Computed values

DFT-HSE06 gives CaMgSnO4(110) (Imma, no. 74) (a half layer of Ca termination above 2 O, from the bulk band edges) an ionisation energy of 6.46 eV.